| compound | case | theory | ECN(Fe) | d_mean(Fe), bond length [Å] | ECN(Hf) | d_mean(Hf), bond length [Å] | ECN(O) | d_mean(O), bond length [Å] |
|---|---|---|---|---|---|---|---|---|
| polar orthorhombic (Pca21) HfO2 with Fe on 18.8% of the cation sites and compensating vacancies on 4.69% of the O sites | relaxed lattice parameters and positions (zero stress), one Hf26Fe6O61 SQS, no configurational averaging | r2SCAN+rVV10 | 5.3 | 2.021 | 6.5 | 2.118 | 3.3 | 2.102 |